First-principles data

Task: estimate the LDA result for Cu4Ge2Hf3 in P-62m, #189.
Answer: a 6.241 Å and c-axis lattice parameter 3.926 Å

Q: What does PBE+D3(BJ) give for ordered GaSe0.5S0.5 in P3m1, #156?
A: The a is 3.695 Å and the c-axis lattice parameter is 15.63 Å.

Task: estimate the PBE+D3(BJ) result for WMoS4 in P-3m1.
Answer: a 3.152 Å and c-axis lattice parameter 24.23 Å

Task: estimate the PBEsol result for an Al-on-Ge substitution (AlGe) in GeO6Si2 in C2, #5 (1 in 4).
Answer: a 8.770 Å, b 4.944 Å, c-axis lattice parameter 5.520 Å, ⟨d⟩ from the doped site to its 4 NNs 1.745 Å and ΔV/V (per-atom volumes) 1.780 %

Q: What does PBEsol give for a Ta-on-Sr substitution (TaSr) in Ga2Sr in P6/mmm, #191 (1 in 8)?
A: The a is 4.434 Å, the c-axis lattice parameter is 4.005 Å, the ⟨d⟩ from the doped site to its 12 NNs is 3.035 Å and the ΔV/V (per-atom volumes) is -10.31 %.

Q: What does PBEsol give for ordered Ga0.25Al0.75P0.75As0.25 in Cm, #8 (under -1% of biaxial strain in the (001) plane (on the ordered crystal's own axes))?
A: The a is 12.80 Å, the b is 3.861 Å and the c-axis lattice parameter is 6.800 Å.

Q: What does PBEsol give for Cs2IBr in P4/mmm?
A: The a is 5.268 Å and the c-axis lattice parameter is 7.452 Å.

Q: What does PBEsol give for BiCu2Ga in P-6m2, #187?
A: The a is 4.061 Å and the c-axis lattice parameter is 5.046 Å.

Task: estimate the PBEsol result for MgZnAl4O8 in F-43m.
Answer: a 8.102 Å

Task: estimate the PBEsol result for a Hf-on-Zr substitution (HfZr) (next to 2 Al, 3 Pb and 6 Zr) in AlPbZr4 in P-6m2, #187 (1 in 24).
Answer: a 4.983 Å, c-axis lattice parameter 5.887 Å, ⟨d⟩ from the doped site to its 11 NNs 3.082 Å and ΔV/V (per-atom volumes) -0.131 %

Q: What does PBEsol give for a F-on-O substitution (FO) in rutile O2Ti (1 in 16)?
A: The a is 4.615 Å, the c-axis lattice parameter is 2.949 Å, the ⟨d⟩ from the doped site to its 3 NNs is 2.140 Å and the ΔV/V (per-atom volumes) is 1.137 %.

Q: What does PBEsol give for ordered PbS0.8Se0.2 in C2/m, #12?
A: The a is 7.269 Å, the b is 4.197 Å and the c-axis lattice parameter is 17.30 Å.